DFT results

Task: estimate the transition-state theory on r²SCAN+rVV10 result for the reaction O-H* + SiH3Cl → O-SiH3* + HCl on model SiOCH: methylated a-SiO₂, 2.8 Si-CH₃ nm⁻², 1.4 OH nm⁻² (1.45 nm² cell, gas at 10 Pa) (remark: this method missed its lab check on sticking probabilities; one patch of a glass that a learned potential made; the slab may have a lower form).
Answer: log10 of the net rate per site in s⁻¹ at 150 °C, ignoring competing reactions -7.4, log10 of the net rate per site in s⁻¹ at 250 °C, ignoring competing reactions -5.9, log10 of the net rate per site in s⁻¹ at 350 °C, ignoring competing reactions -4.9 and log10 of the net rate per site in s⁻¹ at 450 °C, ignoring competing reactions -4.1

Task: estimate the transition-state theory on rev-vdW-DF2//r²SCAN+rVV10 result for the reaction RuO4 → RuO4* (in which the surface's Si-N bond parts) at a full inhibitor layer of trichloro(propyl)silane (bound by Si(nPr)Cl3 + H* → SiC3H7Cl2* + HCl; 2.6 per nm²) on amorphous Si3N4 with 4.3 NH2 and 4.3 NH per nm² (1.16 nm² cell, gas at 10 Pa) (remark: not checked against measurements; from a constrained structure, not a true saddle; its edge-sharing tetrahedra may be unusually reactive; its electronic state is in doubt; one patch of a glass that a learned potential made; the final products' energy is unknown; the slab has a lower form; with estimated vibrations).
Answer: log10 of the net rate per site in s⁻¹ at 150 °C, ignoring competing reactions -44.8, log10 of the net rate per site in s⁻¹ at 250 °C, ignoring competing reactions -36.1 and log10 of the net rate per site in s⁻¹ at 350 °C, ignoring competing reactions -30.1